Calculated properties

DFT (r2SCAN) predicts that AcBiPo [I4/mmm] has a crystallographic density Dx of 9.63 g/cc, an energy relative to competing phases of -64 meV per atom, an E_coh of 3.91 eV atom⁻¹ and a density of states at the Fermi energy of 0.21 per eV per atom.
optB86b-vdW gives ZrTeBr6 [C2] a crystallographic density Dx of 4.17 g/cc.
DFT (r2SCAN) gives CsCl-type AuLi a crystallographic density Dx of 11.44 g/cc, an E_coh of 3.03 eV atom⁻¹ and a density of states at the Fermi energy of 0.22 per eV per atom.
DFT (r2SCAN) predicts that WNaSbO6 [P1] has a crystallographic density Dx of 6.47 g/cc and an E_coh of 5.16 eV atom⁻¹.
r2SCAN+U predicts that NiCs4O5 [P-1] has a crystallographic density Dx of 4.55 g/cc and an energy relative to competing phases of 42 meV per atom.
DFT (r2SCAN) gives cubic Li3Bi [Fm-3m] a crystallographic density Dx of 5.06 g/cc. In experiments on it, the density is 4.98 g/cm³ (cubic).
r2SCAN+rVV10 gives AlRb3C8Cl6 [P1] a crystallographic density Dx of 2.52 g/cc, an energy relative to competing phases of 24 meV per atom, an E_coh of 5.39 eV atom⁻¹ and a density of states at the Fermi energy of 0.00 per eV per atom.
DFT (PBE) gives K2NaAuTe2 [Ibam] a crystallographic density Dx of 3.89 g/cc, an energy relative to competing phases of 51 meV per atom and an E_coh of 2.59 eV atom⁻¹.
DFT (r2SCAN) gives Rh2KP2 [I4/mmm] a crystallographic density Dx of 5.09 g/cc, an energy relative to competing phases of -99 meV per atom, an E_coh of 4.55 eV atom⁻¹ and a density of states at the Fermi energy of 0.27 per eV per atom.
r2SCAN+U gives FeOF [Cmcm] a crystallographic density Dx of 4.09 g/cc. In the lab, FeOF (rutile, P42/mnm) shows a density of 4.56 g/cm³ (X-ray density, X-ray cell).
DFT (r2SCAN) gives Cu2Li3As2 [R-3m] a crystallographic density Dx of 4.58 g/cc, an E_coh of 3.10 eV atom⁻¹ and a density of states at the Fermi energy of 0.41 per eV per atom.
DFT (r2SCAN) predicts that CrCoO4 [Cmcm] has a crystallographic density Dx of 4.17 g/cc and an E_coh of 4.91 eV atom⁻¹. In experiments on CrCoO4 (phase not stated), the density is 4 g/cm³ (298 K).
r2SCAN+rVV10 gives SnThAc2Se3 [Cc] a crystallographic density Dx of 8.40 g/cc, an energy relative to competing phases of 103 meV per atom and an E_coh of 5.45 eV atom⁻¹.
DFT (PBE) predicts that CsPF6 [R-3m] has a crystallographic density Dx of 3.19 g/cc, an energy relative to competing phases of -204 meV per atom and an E_coh of 4.19 eV atom⁻¹.
DFT (r2SCAN) predicts that AcCuS2 [Cmc21] has a crystallographic density Dx of 6.64 g/cc, an energy relative to competing phases of 14 meV per atom and an E_coh of 5.03 eV atom⁻¹.
r2SCAN+rVV10 predicts that CoCuTe4 [P2_1/c] has a crystallographic density Dx of 7.88 g/cc, an energy relative to competing phases of 13 meV per atom, an E_coh of 3.27 eV atom⁻¹ and a density of states at the Fermi energy of 0.25 per eV per atom.
r2SCAN+rVV10 predicts that AlHSe [Pnma] has a crystallographic density Dx of 3.25 g/cc and an E_coh of 3.48 eV atom⁻¹.
DFT (PBE) gives TaB4 [P4/mbm] a crystallographic density Dx of 7.95 g/cc, an energy relative to competing phases of 539 meV per atom, an E_coh of 6.48 eV atom⁻¹ and a density of states at the Fermi energy of 0.30 per eV per atom.
DFT (r2SCAN) gives Fe3TlK2O6 [P1] a crystallographic density Dx of 4.32 g/cc and an E_coh of 4.49 eV atom⁻¹.
r2SCAN+U gives MoKN2F4 [Cm] a crystallographic density Dx of 3.14 g/cc and an energy relative to competing phases of 214 meV per atom.
DFT (r2SCAN) predicts that Pt5FeAs [P4/mmm] has a crystallographic density Dx of 16.78 g/cc, an E_coh of 5.43 eV atom⁻¹ and a density of states at the Fermi energy of 0.22 per eV per atom.
r2SCAN+rVV10 predicts that Ti5Cu13Se16 [Fmm2] has a crystallographic density Dx of 5.44 g/cc, an energy relative to competing phases of 38 meV per atom and an E_coh of 4.22 eV atom⁻¹.
r2SCAN+U predicts that InAsF6 [R-3m] has a crystallographic density Dx of 4.07 g/cc and an energy relative to competing phases of 282 meV per atom.
DFT (r2SCAN) gives TlAgTe [P4/nmm] a crystallographic density Dx of 8.19 g/cc, an energy relative to competing phases of 8 meV per atom and an E_coh of 2.66 eV atom⁻¹.